Calculated properties

gallium silicate model compound SiF₃-OGa(OH)₂(H₂O) undergoing Si–O cleavage by HF combined with H₃O⁺ in aqueous medium, 3 further explicit waters, etchant at 1 mol/L, its parts already together, associative path / ωB97M-V/C-PCM//B3LYP-D4 (remark: this method missed its lab check; the change with temperature is unreliable; the metal has fewer neighbors than in many solids, so may react far more easily than its film; the metal may hold too few waters; forms with a further bridge, which can be much lower, were left out) / log₁₀(k_TST/s⁻¹) per bond (80 °C, [preassociated etchant] = 1 M): 7.6
cubic BN (F-43m) with C on 1.56% of the B sites (1.3×10²¹ cm⁻³), periodic array of neutral dopants, at the undoped r2SCAN lattice, site symmetry 3m, no spin-orbit coupling / DFT-r2SCAN (remark: not checked against measurements) / doping-induced conduction band edge shift ΔE_c for the lowest split level (majority spin): 0.012 eV / spectral weight of the lowest sublevel of the split conduction band edge (majority spin): 66 % / doping-induced shift of the second-lowest sublevel of the split conduction band edge (majority spin): 0.231 eV / spectral weight of the second-lowest CBM-derived level (majority spin): 27 %